Simulation summary

Within r²SCAN+rVV10, amorphous AlLaOx (Al:La = 82:18) (remark: a learned potential made the glass; this method failed its lab check; its conductivities tend to be low) is found to have a thermal conductivity at 100 K from Allen-Feldman theory of 0.454 W/mK, a thermal conductivity at 150 K from Allen-Feldman theory of 0.698 W/mK, a thermal conductivity at 200 K from Allen-Feldman theory of 0.885 W/mK, a thermal conductivity at 250 K from Allen-Feldman theory of 1.02 W/mK, a thermal conductivity at 400 K from Allen-Feldman theory of 1.25 W/mK and a thermal conductivity at 500 K from Allen-Feldman theory of 1.32 W/mK.
Within r²SCAN+rVV10, amorphous Se0.8Si0.15Ge0.05 (remark: a learned potential made the glass; this method failed its lab check; its conductivities tend to be low) is found to have a thermal conductivity at 100 K from Allen-Feldman theory of 0.111 W/mK, a thermal conductivity at 150 K from Allen-Feldman theory of 0.117 W/mK, a thermal conductivity at 200 K from Allen-Feldman theory of 0.121 W/mK, a thermal conductivity at 250 K from Allen-Feldman theory of 0.122 W/mK, a thermal conductivity at 400 K from Allen-Feldman theory of 0.125 W/mK and a thermal conductivity at 500 K from Allen-Feldman theory of 0.125 W/mK.
Within r²SCAN+rVV10, amorphous Sn57In20Ga14Zn9 oxide (remark: a learned potential made the glass; this method failed its lab check; its conductivities tend to be low) is found to have a thermal conductivity at 100 K from Allen-Feldman theory of 0.449 W/mK, a thermal conductivity at 150 K from Allen-Feldman theory of 0.601 W/mK, a thermal conductivity at 200 K from Allen-Feldman theory of 0.707 W/mK, a thermal conductivity at 250 K from Allen-Feldman theory of 0.782 W/mK, a thermal conductivity at 400 K from Allen-Feldman theory of 0.898 W/mK and a thermal conductivity at 500 K from Allen-Feldman theory of 0.934 W/mK.
Within r²SCAN+rVV10, amorphous Hf0.5Si0.4Nb0.1O2.05 (remark: a learned potential made the glass; this method failed its lab check; its conductivities tend to be low) is found to have a thermal conductivity at 600 K from Allen-Feldman theory of 0.796 W/mK.
Within r²SCAN+rVV10, amorphous Zn0.74Ge0.26O1.26 (remark: a learned potential made the glass; this method failed its lab check; its conductivities tend to be low) is found to have a thermal conductivity at 100 K from Allen-Feldman theory of 0.446 W/mK, a thermal conductivity at 150 K from Allen-Feldman theory of 0.562 W/mK, a thermal conductivity at 200 K from Allen-Feldman theory of 0.634 W/mK, a thermal conductivity at 250 K from Allen-Feldman theory of 0.682 W/mK, a thermal conductivity at 400 K from Allen-Feldman theory of 0.755 W/mK and a thermal conductivity at 500 K from Allen-Feldman theory of 0.776 W/mK.
amorphous InZnOx (In:Zn = 57:43) was studied in r²SCAN+rVV10 (remark: a learned potential made the glass; this method failed its lab check; its conductivities tend to be low), where its thermal conductivity at 600 K from Allen-Feldman theory equals 0.880 W/mK.
Within r²SCAN+rVV10, amorphous Si-B-C-N (22 at.% B, 10 at.% C and 6 at.% N, balance Si, 2.080 g/cc) (remark: a learned potential made the glass; this method failed its lab check; its conductivities tend to be low) is found to have a thermal conductivity at 600 K from Allen-Feldman theory of 0.742 W/mK.
Within r²SCAN+rVV10, amorphous Hf0.48La0.29Al0.23O1.74 (remark: a learned potential made the glass; this method failed its lab check; its conductivities tend to be low) is found to have a thermal conductivity at 100 K from Allen-Feldman theory of 0.373 W/mK, a thermal conductivity at 150 K from Allen-Feldman theory of 0.514 W/mK, a thermal conductivity at 200 K from Allen-Feldman theory of 0.620 W/mK, a thermal conductivity at 250 K from Allen-Feldman theory of 0.697 W/mK, a thermal conductivity at 400 K from Allen-Feldman theory of 0.821 W/mK and a thermal conductivity at 500 K from Allen-Feldman theory of 0.859 W/mK.
amorphous Ge17Ag5Se50S28 was studied in r²SCAN+rVV10 (remark: a learned potential made the glass; this method failed its lab check; its conductivities tend to be low), where its thermal conductivity at 100 K from Allen-Feldman theory equals 0.130 W/mK, its thermal conductivity at 150 K from Allen-Feldman theory equals 0.137 W/mK, its thermal conductivity at 200 K from Allen-Feldman theory equals 0.141 W/mK, its thermal conductivity at 250 K from Allen-Feldman theory equals 0.143 W/mK, its thermal conductivity at 400 K from Allen-Feldman theory equals 0.145 W/mK and its thermal conductivity at 500 K from Allen-Feldman theory equals 0.145 W/mK.
amorphous Hf66Zr34 oxide was studied in r²SCAN+rVV10 (remark: a learned potential made the glass; this method failed its lab check; its conductivities tend to be low), where its thermal conductivity at 100 K from Allen-Feldman theory equals 0.423 W/mK, its thermal conductivity at 150 K from Allen-Feldman theory equals 0.591 W/mK, its thermal conductivity at 200 K from Allen-Feldman theory equals 0.717 W/mK, its thermal conductivity at 250 K from Allen-Feldman theory equals 0.808 W/mK, its thermal conductivity at 400 K from Allen-Feldman theory equals 0.954 W/mK and its thermal conductivity at 500 K from Allen-Feldman theory equals 0.999 W/mK.
Within r²SCAN+rVV10, amorphous Ti0.62Bi0.17Te0.21O1.92 (remark: a learned potential made the glass; this method failed its lab check; its conductivities tend to be low) is found to have a thermal conductivity at 100 K from Allen-Feldman theory of 0.370 W/mK, a thermal conductivity at 150 K from Allen-Feldman theory of 0.525 W/mK, a thermal conductivity at 200 K from Allen-Feldman theory of 0.639 W/mK, a thermal conductivity at 250 K from Allen-Feldman theory of 0.722 W/mK, a thermal conductivity at 400 K from Allen-Feldman theory of 0.858 W/mK and a thermal conductivity at 500 K from Allen-Feldman theory of 0.902 W/mK.
Within r²SCAN+rVV10, amorphous Te0.38Ge0.31Sb0.23As0.08 (remark: a learned potential made the glass; this method failed its lab check; its conductivities tend to be low) is found to have a thermal conductivity at 600 K from Allen-Feldman theory of 0.160 W/mK.